TASK run on interstitial O near the interface of SiO2 on Si0.5Ge0.5(001) strained to Si, 0.1 Å into the Si0.5Ge0.5 from interface 1, bonded to 2 Si at charge 0, bonded to 2 Si at charge -2 (remark: one site in one model; shallow levels aren't counted) finished: stable charge state across the Si0.5Ge0.5 band gap = 0.00 e